{"compound": "BaCoCO2", "space_group": "P4/mmm", "method": "DFT (PBE)", "density of states within about 0.2 eV of the Fermi level [states/eV per atom]": 0.706, "spin polarisation near the Fermi level [%]": -45.99, "largest spin moment on one atom [μB]": 0.887}
{"compound": "tetragonal TaRhIr₂", "space_group": "P4/mmm", "system": "keeping the TaRhCo₂ lattice", "method": "r2SCAN meta-GGA", "density of states within about 0.2 eV of the Fermi level [states/eV per atom]": 0.283, "mean Fermi velocity [10⁵ m/s]": 7.932}
{"compound": "B2 ScAl", "space_group": "Pm3̄m", "system": "+4.5% biaxial strain in (111), no Poisson relaxation", "method": "DFT (PBEsol)", "density of states within about 0.2 eV of the Fermi level [states/eV per atom]": 0.484, "mean Fermi velocity [10⁵ m/s]": 4.466, "energy relative to the unstrained cell [meV/atom]": 46.49, "mean in-plane stress, positive in tension [GPa]": 8.084}
{"compound": "tetragonal SbGa₂AlN₄", "space_group": "P4̄2m", "method": "SCAN", "density of states within about 0.2 eV of the Fermi level [states/eV per atom]": 0.214}